First-principles data

Task: estimate the PBEsol result for the neutral $\mathrm{V_{Co}}$ defect in CoPd [#166] (32-site supercell).
Answer: average nearest-neighbor outward relaxation at the defect site 0.014 Å and maximum change in position of a host atom 0.078 Å

Q: What does revPBE give for the (11$\bar{2}$0) surface plane of In$_{2}$AlAs$_{3}$ [#156] (4.3-Å-thick slab)?
A: The E$_{vac}$ − E$_{CBM}$ is 3.5 eV.